Computed values

With r²SCAN+rVV10, we obtain for Cs2HgI4 (P21/m) a ⟨V_Bader⟩(Cs) of 41.5 Å³, a ⟨V_Bader⟩(Hg) of 27.5 Å³ and a ⟨V_Bader⟩(I) of 54.8 Å³. With r²SCAN+rVV10, we obtain for C6H14CuN2O6 (P21) a ⟨V_Bader⟩(N) of 12.3 Å³, a ⟨V_Bader⟩(H) of 4.3 Å³, a ⟨V_Bader⟩(Cu) of 11.3 Å³, a ⟨V_Bader⟩(C) of 6.6 Å³ and a ⟨V_Bader⟩(O) of 16.3 Å³. Calculations on Cs5IO6 (C2/m) with r²SCAN yield a ⟨V_Bader⟩(Cs) of 34.2 Å³, a ⟨V_Bader⟩(I) of 8.9 Å³ and a ⟨V_Bader⟩(O) of 15.9 Å³. With r²SCAN+rVV10, we obtain for NaIrCl4 (C2/m) a ⟨V_Bader⟩(Na) of 9.1 Å³, a ⟨V_Bader⟩(Ir) of 15.3 Å³ and a ⟨V_Bader⟩(Cl) of 27.0 Å³. With r²SCAN+U, we obtain for Ba1 Co3 La2 O9 (P3̄) a ⟨V_Bader⟩(Ba) of 19.4 Å³, a ⟨V_Bader⟩(La) of 17.2 Å³, a ⟨V_Bader⟩(Co) of 7.1 Å³ and a ⟨V_Bader⟩(O) of 11.0 Å³. With r²SCAN, we obtain for I1 K1 Mo1 O6 (P2₁/c) a ⟨V_Bader⟩(K) of 20.4 Å³, a ⟨V_Bader⟩(Mo) of 9.1 Å³, a ⟨V_Bader⟩(I) of 15.3 Å³ and a ⟨V_Bader⟩(O) of 15.9 Å³. With r²SCAN, we obtain for Fe1 Rh1 Ru1 Sn1 (F4̄3m) a ⟨V_Bader⟩(Fe) of 10.8 Å³, a ⟨V_Bader⟩(Ru) of 17.1 Å³, a ⟨V_Bader⟩(Rh) of 17.0 Å³ and a ⟨V_Bader⟩(Sn) of 14.9 Å³. Calculations on Ba2 Ca5 (R3̄m) with r²SCAN yield a ⟨V_Bader⟩(Ba) of 44.2 Å³ and a ⟨V_Bader⟩(Ca) of 49.4 Å³.